Hg₂SiTe₄ [I4̄] / r2SCAN+rVV10 / √⟨u²⟩ per Cartesian component for Hg at 0 K: 0.045 angstrom / √⟨u²⟩ per Cartesian component for Si at 0 K: 0.052 angstrom / √⟨u²⟩ per Cartesian component for Te at 0 K: 0.041 angstrom
ordered ZnSn₀.₅Ge₀.₅N₂ [I4̄] / r2SCAN / √⟨u²⟩ per Cartesian component for Zn at 0 K: 0.040 angstrom / √⟨u²⟩ per Cartesian component for Sn at 0 K: 0.031 angstrom / √⟨u²⟩ per Cartesian component for Ge at 0 K: 0.033 angstrom / √⟨u²⟩ per Cartesian component for N at 0 K: 0.050 angstrom
ordered Mg₀.₅Zn₀.₅Te [P3m1] / r2SCAN+rVV10 / √⟨u²⟩ per Cartesian component for Mg at 0 K: 0.062 angstrom / √⟨u²⟩ per Cartesian component for Zn at 0 K: 0.052 angstrom / √⟨u²⟩ per Cartesian component for Te at 0 K: 0.042 angstrom
InP₄N₇ [Pmn2₁] / r2SCAN / √⟨u²⟩ per Cartesian component for In at 0 K: 0.048 angstrom / √⟨u²⟩ per Cartesian component for P at 0 K: 0.037 angstrom / √⟨u²⟩ per Cartesian component for N at 0 K: 0.052 angstrom
Ta2C [Pbcn] / r2SCAN / √⟨u²⟩ per Cartesian component for Ta at 0 K: 0.026 angstrom / √⟨u²⟩ per Cartesian component for C at 0 K: 0.048 angstrom
Hg₃Tl₂S₄ [C2/c] / r2SCAN+rVV10 / √⟨u²⟩ per Cartesian component for Tl at 0 K: 0.046 angstrom / √⟨u²⟩ per Cartesian component for Hg at 0 K: 0.044 angstrom / √⟨u²⟩ per Cartesian component for S at 0 K: 0.058 angstrom
Zr6FeGa2 [P-62m] / r2SCAN / √⟨u²⟩ per Cartesian component for Zr at 0 K: 0.039 angstrom / √⟨u²⟩ per Cartesian component for Fe at 0 K: 0.046 angstrom / √⟨u²⟩ per Cartesian component for Ga at 0 K: 0.044 angstrom
Mo₃Bi₁₀O₂₄ [C2] / r2SCAN / √⟨u²⟩ per Cartesian component for Bi at 0 K: 0.033 angstrom / √⟨u²⟩ per Cartesian component for Mo at 0 K: 0.039 angstrom / √⟨u²⟩ per Cartesian component for O at 0 K: 0.067 angstrom
Ga₈CoY₂ [P4/mmm] / r2SCAN / √⟨u²⟩ per Cartesian component for Y at 0 K: 0.036 angstrom / √⟨u²⟩ per Cartesian component for Co at 0 K: 0.040 angstrom / √⟨u²⟩ per Cartesian component for Ga at 0 K: 0.047 angstrom
Al₂MnTeO₈ [Cmmm] / r2SCAN+U / √⟨u²⟩ per Cartesian component for Mn at 0 K: 0.033 angstrom / √⟨u²⟩ per Cartesian component for Al at 0 K: 0.043 angstrom / √⟨u²⟩ per Cartesian component for Te at 0 K: 0.026 angstrom / √⟨u²⟩ per Cartesian component for O at 0 K: 0.050 angstrom
FeC2O4·2H2O [C2/c] / r2SCAN+U+rVV10 / √⟨u²⟩ per Cartesian component for Fe at 0 K: 0.049 angstrom / √⟨u²⟩ per Cartesian component for H at 0 K: 0.137 angstrom / √⟨u²⟩ per Cartesian component for C at 0 K: 0.057 angstrom / √⟨u²⟩ per Cartesian component for O at 0 K: 0.068 angstrom
Sc₂SrO₄ [Pnma] / r2SCAN / √⟨u²⟩ per Cartesian component for Sr at 0 K: 0.037 angstrom / √⟨u²⟩ per Cartesian component for Sc at 0 K: 0.040 angstrom / √⟨u²⟩ per Cartesian component for O at 0 K: 0.054 angstrom
HgGdCsSe₃ [Cmcm] / r2SCAN+rVV10 / √⟨u²⟩ per Cartesian component for Cs at 0 K: 0.050 angstrom / √⟨u²⟩ per Cartesian component for Gd at 0 K: 0.038 angstrom / √⟨u²⟩ per Cartesian component for Hg at 0 K: 0.042 angstrom / √⟨u²⟩ per Cartesian component for Se at 0 K: 0.045 angstrom
Zn₄RbP₃ [P4/mmm] / r2SCAN / √⟨u²⟩ per Cartesian component for Rb at 0 K: 0.056 angstrom / √⟨u²⟩ per Cartesian component for Zn at 0 K: 0.051 angstrom / √⟨u²⟩ per Cartesian component for P at 0 K: 0.052 angstrom
AgPtRhO4 [Imma] / r2SCAN / √⟨u²⟩ per Cartesian component for Ag at 0 K: 0.043 angstrom / √⟨u²⟩ per Cartesian component for Pt at 0 K: 0.025 angstrom / √⟨u²⟩ per Cartesian component for Rh at 0 K: 0.030 angstrom / √⟨u²⟩ per Cartesian component for O at 0 K: 0.050 angstrom
Sn₆V₆Gd [P6/mmm] / r2SCAN / √⟨u²⟩ per Cartesian component for Gd at 0 K: 0.034 angstrom / √⟨u²⟩ per Cartesian component for V at 0 K: 0.042 angstrom / √⟨u²⟩ per Cartesian component for Sn at 0 K: 0.035 angstrom
L21 InCu₂Ce / r2SCAN / √⟨u²⟩ per Cartesian component for Ce at 0 K: 0.035 angstrom / √⟨u²⟩ per Cartesian component for Cu at 0 K: 0.056 angstrom / √⟨u²⟩ per Cartesian component for In at 0 K: 0.039 angstrom
ErHCl [R-3m] / r2SCAN+rVV10 / √⟨u²⟩ per Cartesian component for Er at 0 K: 0.033 angstrom / √⟨u²⟩ per Cartesian component for H at 0 K: 0.124 angstrom / √⟨u²⟩ per Cartesian component for Cl at 0 K: 0.052 angstrom
NH₈F₅ [I4₁/a] / r2SCAN+rVV10 / √⟨u²⟩ per Cartesian component for N at 0 K: 0.080 angstrom / √⟨u²⟩ per Cartesian component for H at 0 K: 0.146 angstrom / √⟨u²⟩ per Cartesian component for F at 0 K: 0.087 angstrom
Gd₂Cl₃ [C2/m] / r2SCAN+rVV10 / √⟨u²⟩ per Cartesian component for Gd at 0 K: 0.036 angstrom / √⟨u²⟩ per Cartesian component for Cl at 0 K: 0.055 angstrom
TlSCN [Pbcm] / r2SCAN / √⟨u²⟩ per Cartesian component for Tl at 0 K: 0.051 angstrom / √⟨u²⟩ per Cartesian component for C at 0 K: 0.077 angstrom / √⟨u²⟩ per Cartesian component for N at 0 K: 0.095 angstrom / √⟨u²⟩ per Cartesian component for S at 0 K: 0.071 angstrom
AuF [P2₁/m] / r2SCAN+rVV10 / √⟨u²⟩ per Cartesian component for Au at 0 K: 0.033 angstrom / √⟨u²⟩ per Cartesian component for F at 0 K: 0.063 angstrom
ordered Ba₀.₅Sr₀.₂₅Ca₀.₂₅Se [P2/m] / r2SCAN+rVV10 / √⟨u²⟩ per Cartesian component for Ba at 0 K: 0.039 angstrom / √⟨u²⟩ per Cartesian component for Sr at 0 K: 0.043 angstrom / √⟨u²⟩ per Cartesian component for Ca at 0 K: 0.055 angstrom / √⟨u²⟩ per Cartesian component for Se at 0 K: 0.045 angstrom
MgPd2 [Pnma] / r2SCAN / √⟨u²⟩ per Cartesian component for Mg at 0 K: 0.056 angstrom / √⟨u²⟩ per Cartesian component for Pd at 0 K: 0.038 angstrom